Simulation summary

[r²SCAN] Ga2Al3P3As2 in R3m, #160: a = 3.925 angstrom, length of lattice vector c = 48.06 angstrom, crystallographic density Dx = 3.598 g/cm³, average nearest-neighbor distance = 2.388 angstrom, shortest P–neighbor distance in the first coordination shell = 2.365 angstrom, maximum first-shell P–neighbour separation r_max = 2.391 angstrom
[r²SCAN] IrAsTe in Pmn21, -2% biaxial strain in the (100) plane: a = 3.994 angstrom, b-axis lattice constant = 4.965 angstrom, length of lattice vector c = 6.086 angstrom, crystallographic density Dx = 10.86 g/cm³, average nearest-neighbor distance = 2.491 angstrom, shortest As–neighbor distance in the first coordination shell = 2.446 angstrom [experimental value: unstrained IrAsTe (pyrite type, Pa-3): density = 11.19 g/cm³ (298 K, X-ray density)]